DFT results

Q: What does GW (G0W0 from PBEsol) give for GeSiN2O [No. 8] (biaxially strained by -1.2% in the (001) plane)?
A: The calculated VBM–CBM gap is 5.9 eV.

Task: estimate the DFT-PBE result for Zr2MnCoSe2 [No. 160].
Answer: calculated VBM–CBM gap 0.0 eV

Task: estimate the PBE+D3 result for lanthanum gallate [No. 74] (uniaxial strain ε = +1.5% along [001]).
Answer: calculated VBM–CBM gap 3.1 eV
When unstrained LaGaO3 (orthorhombic perovskite, Pnma) is measured, the band gap is 4.4 eV.

Q: What does HSE06@PBE give for CdI2-type tin(IV) selenide?
A: The calculated VBM–CBM gap is 0.9 eV.
In experiments on SnSe2 (P-3m1), the band gap is 1.03 eV.

Task: estimate the HSE06@PBE result for alpha-tin(II) sulfide (biaxially strained by +2.4% in the (100) plane).
Answer: calculated VBM–CBM gap 1.6 eV
Experiment gives unstrained SnS (orthorhombic, Pnma) a band gap of 1.1 eV (approximate).

Task: estimate the DFT-PBE result for Ni3Hg2Ga [P4/mmm] (on the lattice of Ni3Zn2Ga).
Answer: calculated VBM–CBM gap 0.0 eV

Q: What does DFT (LDA) give for Ta2ZrCN2 [No. 8]?
A: The calculated VBM–CBM gap is 0.0 eV.

Q: What does HSE06@PBE give for W2TeO9 [No. 65] (at 10 GPa)?
A: The calculated VBM–CBM gap is 2.3 eV.

Q: What does PW91 give for a sheet of WMoS4 (on the lattice of WMoSe4)?
A: The calculated VBM–CBM gap is 1.0 eV.

Q: What does DFT-PBE give for RbCaInP2 [No. 115]?
A: The calculated VBM–CBM gap is 0.7 eV.

Q: What does DFT-PBEsol give for VCrB7C [No. 6] (biaxially strained by +2.25% in the (001) plane)?
A: The calculated VBM–CBM gap is 0.0 eV.

Task: estimate the DFT (LDA) result for AlN [Fm-3m].
Answer: calculated VBM–CBM gap 4.6 eV
As measured, AlN (wurtzite, P63mc) has a band gap of 6.02 eV (298 K).

Q: What does HSEsol give for Sc3GaN4 [I4/mmm]?
A: The calculated VBM–CBM gap is 1.6 eV.

Task: estimate the BLYP result for Ga2Al5As7 [C2] (C2 order with 48% unlike pairs).
Answer: calculated VBM–CBM gap 1.5 eV

Q: What does DFT-PBEsol give for Pb5Si2C3 [No. 8]?
A: The calculated VBM–CBM gap is 0.0 eV.

Q: What does LAK give for MoCr3O8 [No. 10]?
A: The calculated VBM–CBM gap is 0.0 eV.

Q: What does HSE06@PBE give for YInN2 [No. 65]?
A: The calculated VBM–CBM gap is 1.7 eV.

Task: estimate the DFT-PBEsol result for VWSi4 [C2/m] (+3% uniaxial strain along [010]).
Answer: calculated VBM–CBM gap 0.0 eV

Q: What does PBE+D3(BJ) give for LaYGeI2 [No. 160] (biaxially strained by +3% in the (0001) plane)?
A: The calculated VBM–CBM gap is 0.4 eV.

Q: What does AM05 give for MgCdHF3 [No. 63] (biaxially strained by +1% in the (001) plane)?
A: The calculated VBM–CBM gap is 4.1 eV.

Q: What does HSE06@PBE give for aluminium phosphate [No. 4]?
A: The calculated VBM–CBM gap is 7.3 eV.
Experiment gives AlPO4 (phase not stated) an optical gap of 8.1 eV.

Q: What does PBE0@PBE give for a sheet of indium monotelluride?
A: The calculated VBM–CBM gap is 2.5 eV.

Q: What does TASK give for SnPbSeTe [No. 31] (at 3 GPa)?
A: The calculated VBM–CBM gap is 0.8 eV.

Task: estimate the DFT-PBEsol result for YSc2AlN4 [C2] (+1.5% biaxial strain in the (100) plane, other dimensions held).
Answer: calculated VBM–CBM gap 0.3 eV